Computed values

When LaRh2Bi2 [P4/nmm] is calculated with r²SCAN, the saturation magnetic polarisation J_s is 0.048 T and the degree of spin polarisation at the Fermi energy is -1 %.